Calculated properties

BEEF-vdW predicts that Ni2Se3S [C2/m] (C2/m order with 42% unlike pairs) has a DOS within ~0.4 eV of EF of 0.494 states/eV per atom. PBEsol+DMFT gives Al₂CoMnRh₂Ti₂ [P4̄m2] a maximum PM-phase persistent d-shell moment of 0.372 μ_B, a maximum short-time (τ = 0) d-shell moment of 1.875 μ_B and a mass enhancement m*/m of 1.405. PET-OMat-S (machine-learned potential) gives AlGaHf₆N [F4̄3m] a softest optical mode frequency at q = 0 (negative if unstable) of 62.10 cm⁻¹. DFT-PBEsol predicts that LaAsO₄ (lanthanum orthoarsenate) [I4₁/amd] (-2% biaxial strain in the (001) plane) has an average in-plane stress (tensile positive) of -4.012 GPa. GAM predicts that CO2 [P42/mnm] (started as P42/mnm) (remark: doubtful: it includes the strain energy of another functional's geometry) has a ΔEf of -1.31 eV atom⁻¹. PET-MAD-S 1.6 (machine-learned potential) gives AgAl₅In [P4/mmm] a G_Hill of 16.34 GPa, an isotropic Young's modulus in the Voigt–Reuss–Hill (VRH) scheme of 45.48 GPa, a stiffness matrix element C11 of 106.7 GPa, a stiffness matrix element C12 of 57.11 GPa, a stiffness matrix element C13 of 51.42 GPa and a stiffness matrix element C33 of 99.27 GPa. DFT-r2SCAN gives Hf₅N₈Sc₂Zr [I4/mmm] (at 4 GPa) an a-axis lattice constant of 6.356 Å, a lattice constant c of 8.988 Å, a volumetric mass density of 10.84 g/cm3, an average distance from each atom to its closest neighbor of 2.234 Å, a distance from scandium to the closest atom in its first coordination shell of 2.247 Å and a first-shell Sc bond distance (max.) of 2.248 Å. OFR2 predicts that Pt7Si [Fm-3m] has a calculated energy gap of 0.00 eV. HISS predicts that Cl₆Hf₂Li [P3̄1m] (at 1.5 GPa) has a volume per atom of 20.8 Å³/atom. vdW-DF2 predicts that CdGaSbSe [R3m] has a volume per atom of 32.7 Å³/atom. PET-OMat-S (machine-learned potential) gives Al4CO4 [Cmc21] (-1% biaxial strain in the (001) plane) a total energy per atom referenced to zero strain of 1.904 meV per atom and an average in-plane stress (tensile positive) of -2.405 GPa. DFT-PBEsol gives AlNi₁₂P₃ [P4/mmm] (+0.8% biaxial strain in the (100) plane) a volume per atom of 10.5 Å³/atom. As measured, Si0.5Ge0.5 (alloy, amorphous) has an optical gap of 1.45 eV (film, hydrogenated a-Si,Ge:H, about 50 at.% Ge, glow discharge, Tauc plot). DFT (LDA) predicts that zinc-blende Si₀.₅Ge₀.₅ [F4̄3m] (+2% uniaxial strain along [001]) has a calculated energy gap of 0.32 eV. PET-MAD-S 1.6 (machine-learned potential) gives AgAuCs₂Se₂ [P6̄m2] a stiffness matrix element C44 of 14.06 GPa, a νH of 0.269, a polycrystalline longitudinal sound velocity of 2.920 km s⁻¹, a polycrystalline transverse sound velocity of 1.643 km s⁻¹ and a Debye temperature derived from elastic moduli of 171.1 K. PET-MAD-S 1.6+D3(BJ) (machine-learned potential) gives Ag2ZnSiSeTe3 [Cm] a softest optical mode frequency at q = 0 (negative if unstable) of 39.52 cm⁻¹. DFT-r2SCAN predicts that Hf5Ti2N3 [R-3m] has a volume per atom of 15.2 Å³/atom. r2SCAN+D3(BJ) predicts that dimorphite (tetraarsenic trisulfide) has a hole effective mass (harmonic mean over directions) of 2.342 m_e. PET-MAD-S 1.6 (machine-learned potential) gives AgC₂N₂Na [R3̄m] a stiffness matrix element C11 of 24.69 GPa, a stiffness matrix element C12 of 9.19 GPa, a stiffness matrix element C13 of 17.22 GPa, a stiffness matrix element C33 of 141.2 GPa and a stiffness matrix element C44 of -1.37 GPa. r2SCAN+rVV10 predicts that Cd2ZnSSe2 [Cmc21] (remark: doubtful: it includes the strain energy of another functional's geometry) has a ΔEf of -0.79 eV atom⁻¹. DFT-HSE06 gives sphalerite-type cadmium(II) telluride (+3% shear strain between [001] and [110]) an average distance from each atom to its closest neighbor of 2.833 Å, a distance from tellurium to the closest atom in its first coordination shell of 2.833 Å and a first-shell Te bond distance (max.) of 2.851 Å. PET-OMat-S (machine-learned potential) predicts that Mn₃Ta₄ [I4/mmm] has a G_Hill of 102.1 GPa, an isotropic Young's modulus in the Voigt–Reuss–Hill (VRH) scheme of 266.2 GPa, a stiffness matrix element C11 of 405.7 GPa, a stiffness matrix element C12 of 131.9 GPa, a stiffness matrix element C13 of 143.0 GPa and a stiffness matrix element C33 of 381.6 GPa. DFT-r2SCAN predicts that CFe₇InN [P4₂/mmc] (remark: doubtful: it includes the strain energy of another functional's geometry) has a ΔEf of 0.14 eV atom⁻¹. DFT-r2SCAN gives MgS₄SeZn₄ [Imm2] a hole effective mass (harmonic mean over directions) of 0.510 m_e. rVV10 gives C₁₂H₁₀Cl₂CdN₂O₄ [P1̄] a bulk modulus B0 of 20 GPa. DFT-r2SCAN gives Lu2BiO2 [I4/mmm] a DOS within ~0.2 eV of EF of 0.109 states/eV per atom. DFT-PBEsol gives CdZnSSe [P63mc] (-2% biaxial strain in the (10-10) plane) a volume per atom of 23.0 Å³/atom. SevenNet-l3i5+D3(BJ) (machine-learned potential) gives O₅Sr₂Y₂ [P4/mmm] (remark: doubtful: the cell is unstable against strain in DFT) a stiffness matrix element C11 of 121.5 GPa, a stiffness matrix element C12 of 165.8 GPa, a stiffness matrix element C13 of 53.46 GPa, a stiffness matrix element C33 of 124.2 GPa and a stiffness matrix element C44 of 24.77 GPa. AM05 predicts that Hf₄MnTa₄Ti₇ [P4̄3m] (on the lattice of Hf4Ta4MnRu7) has a calculated energy gap of 0.00 eV. PET-OMat-S (machine-learned potential) predicts that Co₅Ir₂Ni₃ [P3m1] has a volume per atom of 11.9 Å³/atom. DFT-PBEsol gives GaInNa₂Se₄ [I4̄] an electron effective mass m* of 0.20 m_e. MACE-MPA-0 (machine-learned potential) predicts that BaCa₃O₆Sr₂ [C2] has a volume per atom of 20.0 Å³/atom. TASK gives AgAlCd₂Se₄ [Cm] (remark: doubtful) a hole effective mass (harmonic mean over directions) of 0.702 m_e.